Computed values

* C16H17NO2S (P21): r²SCAN+rVV10 electron occupation of the 2p subshell per carbon atom 2.9, mean energy of the filled carbon 2p states measured from the valence band edge -4.18 eV, electron occupation of the 1s subshell per hydrogen atom 0.7, mean energy of the filled hydrogen 1s states measured from the valence band edge -5.18 eV, electron occupation of the 2p subshell per oxygen atom 4.8, mean energy of the filled oxygen 2p states measured from the valence band edge -3.24 eV
* monoclinic NaRhCl4 (C2/c, monoclinic): r²SCAN+rVV10 shifted to the HSE06 gap threshold energy for direct absorption of 1 per micrometer 3.45 eV, theoretical optical absorption onset relative to Eg 0.10 eV, threshold energy for direct absorption of 10 per micrometer 3.61 eV, α at 589 nm (direct transitions only) 0.00 per μm, theoretical maximum power conversion efficiency of a 0.5 μm thick solar cell from direct absorption 1.4 %
* cubic Ca6Sn2NSe (Fm-3m, cubic): r²SCAN+rVV10 interband part of Im ε(ω) at a photon energy of 0.5 eV 10, interband part of Im ε(ω) at a photon energy of 0.75 eV 4.4, interband part of Im ε(ω) at a photon energy of 1 eV 2.6, interband part of Im ε(ω) at a photon energy of 1.25 eV 1.3, interband part of Im ε(ω) at a photon energy of 1.5 eV 0.62, interband part of Im ε(ω) at a photon energy of 2 eV 4.6
* trigonal RbLiTiI6 (P312, trigonal): r²SCAN+rVV10 EFG asymmetry (Ti) 0.00, Ti quadrupolar coupling magnitude 1.26 MHz, highest pure quadrupole resonance frequency of titanium 0.269 MHz, electric field gradient (EFG) Vzz at iodine nuclei 31.1 ×10²¹ V/m², EFG asymmetry (I) 0.01, I quadrupolar coupling magnitude 518 MHz
* orthorhombic MgPdPt2O6 (Cmmm, orthorhombic): HSE06 theoretical band-gap energy 2.17 eV
* monoclinic NiPt (C2/m, monoclinic): r²SCAN plasma energy ħω_p 6.05 eV, r.m.s. Fermi speed 4.39 ×10⁵ m/s, bulk resistivity × electron mean free path 7.34 ×10⁻¹⁶ Ω m², smallest principal plasma frequency 5.44 eV, largest principal plasma frequency 6.81 eV, ρ0λ along the best axis 6.04 ×10⁻¹⁶ Ω m²
* triclinic KAg5Cl8 (P-1, triclinic): r²SCAN+rVV10 energy above the hull (EAH) 39 meV atom⁻¹, cohesive energy 2.81 eV/atom, ρ_calc 4.38 g/cm^3
* tetragonal Ba2BeN2 (I4/mmm, tetragonal): r²SCAN shifted to the HSE06 gap no(589 nm) 2.54, refractive index at 589 nm for light polarized along c 3.28